baddeleyite-type hafnia, rhenium-for-hafnium substitution, spin-polarized, total moment 3 μB at charge state -2 and 2 μB at charge state -3, not the lowest-energy structure but a metastable one at charge state -3 | HSE06 + one-dimensional multiphonon theory (remark: one charge is never the lowest (negative U); the spin is unsure; depends on where the coupling is taken; such values missed their lab check badly, and real capture can be far faster) | direct multiphonon-emission cross section for conduction-band electron capture at 300 K, q = -2: 1.3e-21 cm² | direct multiphonon-emission cross section for conduction-band electron capture at 150 K, q = -2: 6.3e-24 cm² | direct multiphonon-emission cross section for conduction-band electron capture at 450 K, q = -2: 1.4e-20 cm² | direct multiphonon electron capture coefficient at 300 K for the defect in charge state -2: 1.2e-14 cm³/s | activation energy of the electron capture cross-section near 300 K, charge state -2: 0.17 eV
H interstitial in amorphous In-Ga-Zn-O (In:Ga:Zn = 4:1:1), 174-atom cell, configuration 3 | HSE06 (relaxed in HSE06) (remark: a learned potential made the glass; the activation energy is too high, to judge by measurements) | migration energy for long-range transport measured from the global-minimum site, charge state +1: 1.35 eV
the gas-phase dissociative ionization e⁻ + SnCl2(OH) → SnCl(OH)⁺ + Cl + 2 e⁻ | r2SCAN-D4//ωB97X-D3(BJ) (remark: not checked against measurements) | thermochemical reaction threshold ΔE(0 K): 11.57 eV
elementary step RuO(OH)(ads) + H(ads) → RuO(ads) + H₂O(ads) on the Al-terminated (100) surface of RuAl | r2SCAN+rVV10//rev-vdW-DF2 (remark: the same calculation in rev-vdW-DF2 missed its lab check; a lower path, on which other bonds change too, may exist; only an estimate, as no saddle converged) | activation barrier with respect to the separately adsorbed reactants: 1.31 eV
β-silicon nitride (P6₃/m), carbon-for-nitrogen substitution, lowest-energy configuration for each charge state | r²SCAN (remark: its two charges lie on unlike sites or axes; not checked against measurements) | transition level ε(-/0) measured from the VBM: 1.50 eV | dε(0/-1)/dP, referenced to the VBM: -2 meV/GPa | linear pressure coefficient of E_CBM − ε(0/-1): 17 meV/GPa
amorphous In-Ga-Zn oxide (In:Ga:Zn = 5:1:3), In atom (bonded to 6 O; 4.00 Å from the defect) at an O vacancy (charge +2; the missing O was bonded to 3 In and 1 Ga; nearest metals In at 2.3 Å, In at 2.3 Å, Ga at 2.5 Å, In at 2.6 Å and In at 3.4 Å) | r²SCAN (remark: such values missed their lab check, which had only other elements; a learned potential made the glass) | nuclear quadrupole interaction constant C_Q(¹¹⁵In): -121 MHz | EFG tensor asymmetry: 0.77
the gas-phase dissociative electron attachment e⁻ + CF2Br → CF2⁻ + Br | CCSD(T)//ωB97X-D3(BJ) (remark: not checked against measurements) | thermochemical reaction threshold ΔE(0 K): 1.17 eV
B₂H₆ on the bare copper (111) surface, molecularly adsorbed at 1.14 per nm² | r2SCAN+rVV10 | net QTAIM charge of the adsorbate: -0.02 e | Φ(with adsorbate) − Φ(without adsorbate): -0.44 eV
gaseous Si(allyl)Cl3⁺, doublet, cation of: (allyl)trichlorosilane | ωB97X-D3(BJ) | shortest centre–ligand Si–C bond distance: 2.000 Å | largest Si–C separation between centre and ligand: 3.548 Å | shortest centre–ligand Si–Cl bond distance: 1.991 Å | largest Si–Cl separation between centre and ligand: 2.003 Å | angle Cl-Si-Cl: 113 ° | smallest Cl-Si-allyl angle: 87 degrees
the gas-phase dissociative ionization e⁻ + Al(NCO)3 → Al(NCO)2⁺ + NCO + 2 e⁻ | CCSD(T)//ωB97X-D3(BJ) (remark: not checked against measurements) | thermochemical reaction threshold ΔE(0 K): 12.95 eV
amorphous Ga2O3, Ga atom (bonded to 5 O at 1.84 to 1.97 Å), defect-free, quenched sample 1 | r²SCAN (remark: such values missed their lab check; a learned potential made the glass) | gallium-71 quadrupolar coupling C_Q: 18.8 MHz | EFG tensor asymmetry: 0.33
IGZO (P2/m), lithium-for-zinc substitution complexed with a silicon-for-gallium substitution, Ga and Zn ordered in rows, charge +1, spin 1/2, about C1 symmetry, nucleus: In with 6 O at 2.15 to 2.25 Å, 3.11 Å from the atom with the most spin | DD-PBE0 on HSE06 geometries | ¹¹⁵In nuclear quadrupole coupling constant: 200 MHz | Voronoi spin population of the atom: -0.003 electrons